Crystal	Space group	System	Theory	Remark	Result	experimental value
InAlO3	R3m	+1.2% biaxial strain in the (0001) plane	PBEsol	-	transverse sound velocity vt of the polycrystalline aggregate 3.878 km/s; Debye temperature ΘD from the average sound velocity 579.2 K	-
Cu3In2GaO6	C2/m	-	PBEsol	-	transverse sound velocity vt of the polycrystalline aggregate 2.629 km/s; Debye temperature ΘD from the average sound velocity 377.7 K	-
ordered Zr0.75Ti0.25O2	C222	-	PBEsol	-	transverse sound velocity vt of the polycrystalline aggregate 2.981 km/s; Debye temperature ΘD from the average sound velocity 421.9 K	-
Y2CdHg	P4/mmm	-	PET-OMAD-S (machine-learned potential)	-	transverse sound velocity vt of the polycrystalline aggregate 1.775 km/s; Debye temperature ΘD from the average sound velocity 202.8 K	-
wurtzite AlP	P63mc	-	PBEsol	-	transverse sound velocity vt of the polycrystalline aggregate 4.330 km/s; Debye temperature ΘD from the average sound velocity 525.3 K	AlP (F-43m): Debye temperature 687 K (300 K)
Ti3InN4	Pm-3m	-	LDA	-	transverse sound velocity vt of the polycrystalline aggregate 4.942 km/s; Debye temperature ΘD from the average sound velocity 760.3 K	-
CdAlInSe4	I-4	-	LDA	-	transverse sound velocity vt of the polycrystalline aggregate 1.958 km/s; Debye temperature ΘD from the average sound velocity 221.0 K	-
ordered BaTe0.5Se0.5	P4/mmm	-	LDA	-	transverse sound velocity vt of the polycrystalline aggregate 2.004 km/s; Debye temperature ΘD from the average sound velocity 198.2 K	-
ordered Na0.25Li0.75F	Pm-3m	-	PBEsol	-	transverse sound velocity vt of the polycrystalline aggregate 4.118 km/s; Debye temperature ΘD from the average sound velocity 642.9 K	-
K2HCl	P4/mmm	-	PET-OMAD-S (machine-learned potential)	-	transverse sound velocity vt of the polycrystalline aggregate 2.420 km/s; Debye temperature ΘD from the average sound velocity 263.4 K	-
Fe3Ag	Pm-3m	-	MACE-MPA-0 (machine-learned potential)	-	transverse sound velocity vt of the polycrystalline aggregate 2.429 km/s; Debye temperature ΘD from the average sound velocity 341.8 K	-
K3LiI4	Pm-3m	-	PBE	-	transverse sound velocity vt of the polycrystalline aggregate 1.425 km/s; Debye temperature ΘD from the average sound velocity 135.4 K	-
ordered HgTe0.75S0.25	P-43m	-	PBEsol	doubtful	transverse sound velocity vt of the polycrystalline aggregate 1.206 km/s	-
YSc3Sb4	Pm-3m	-	PET-OMAD-S (machine-learned potential)	-	transverse sound velocity vt of the polycrystalline aggregate 2.477 km/s; Debye temperature ΘD from the average sound velocity 278.6 K	-
InAl2P2Sb	I-4m2	-	PBEsol	-	transverse sound velocity vt of the polycrystalline aggregate 2.974 km/s; Debye temperature ΘD from the average sound velocity 338.2 K	-
ordered In0.5Ga0.5N	R-3m	+1% uniaxial strain along [0001]	PBEsol	-	transverse sound velocity vt of the polycrystalline aggregate 3.408 km/s; Debye temperature ΘD from the average sound velocity 509.2 K	-
BaAlSiH	P3m1	-0.8% uniaxial strain along [0001]	PBEsol	-	transverse sound velocity vt of the polycrystalline aggregate 3.251 km/s; Debye temperature ΘD from the average sound velocity 391.8 K	-
Y4AsP3	Pm-3m	-	LDA	-	transverse sound velocity vt of the polycrystalline aggregate 3.576 km/s; Debye temperature ΘD from the average sound velocity 421.4 K	-
Y2InCu3O6	C2/m	-	PBEsol	-	transverse sound velocity vt of the polycrystalline aggregate 2.445 km/s; Debye temperature ΘD from the average sound velocity 335.9 K	-
CdHg3S4	Cm	-	PBEsol	-	transverse sound velocity vt of the polycrystalline aggregate 1.525 km/s; Debye temperature ΘD from the average sound velocity 174.4 K	-
AlBN2	R3m	-1.6% biaxial strain in the (0001) plane	PBEsol	-	transverse sound velocity vt of the polycrystalline aggregate 6.664 km/s; Debye temperature ΘD from the average sound velocity 1105 K	-
B2NP	P-4m2	-	LDA	-	transverse sound velocity vt of the polycrystalline aggregate 8.243 km/s; Debye temperature ΘD from the average sound velocity 1324 K	-
InAlN2	P3m1	+0.8% biaxial strain in the (0001) plane	PBEsol	-	transverse sound velocity vt of the polycrystalline aggregate 3.734 km/s; Debye temperature ΘD from the average sound velocity 526.7 K	-
B2 CoGa	-	on the lattice of CoAl	PBEsol	-	transverse sound velocity vt of the polycrystalline aggregate 2.915 km/s; Debye temperature ΘD from the average sound velocity 434.7 K	-